Calculated properties

* tetragonal SrTiO3(001) with a SrO top layer, initially bare, after 2.5 HBr per nm² are adsorbed, 1.21 nm² cell: r²SCAN+rVV10 (remark: from a provisional projection) mean ICOHP of the intact back bonds to Sr, Ti before the modification (surface O bonded to 1 H of the added atoms) -2.13 eV, mean ICOHP of the intact back bonds to Sr, Ti after the modification (surface O bonded to 1 H of the added atoms) -1.38 eV